DFT results

formula  space group  functional  result
Ti6CoIr5  Cmmm, #65  r2SCAN meta-GGA  magnetic moment per atom 0.00 Bohr magnetons per atom
Tl2MgVCl6  P21/c  r2SCAN+U  magnitude of the V spin magnetic moment with spin-orbit coupling 2.51 μ_B
LaNiIn4  Cmcm, #63  r2SCAN meta-GGA  lightness (L*) 81; redness (a*) 2; colour coordinate b* 1; C*ab 2
Fr2LiGdBr6  Fm-3m, #225  r2SCAN+rVV10  energy above the convex hull 0.0 meV/atom; crystal density 5.34 g/cm³; formation energy E_f calculated with spin–orbit coupling (SOC) -2.059 eV per atom
OsTc2O8  P-3m1, #164  r2SCAN+rVV10  ab-plane effective electron mass 0.63 m_e; electron effective mass me* along the c direction 4.1 m_e
titanium nitride fluoride  Pmmn, #59  r2SCAN+rVV10  titanium electric field gradient (Vzz) 4.18 ×10²¹ V/m²; Ti quadrupolar asymmetry parameter ηQ 0.66; absolute value of the nuclear quadrupole coupling constant of titanium 25.0 MHz; highest ν_NQR(Ti) 5.11 MHz; nitrogen electric field gradient (Vzz) -0.40 ×10²¹ V/m²; N quadrupolar asymmetry parameter ηQ 0.13
EuYb2SbI3  P4/mmm, #123  HSE06 hybrid DFT  calculated E_gap 0.91 eV
Ti2MoC2  C2/m, #12  r2SCAN meta-GGA  worst-axis ρ0λ 19.3 ×10⁻¹⁶ Ω m²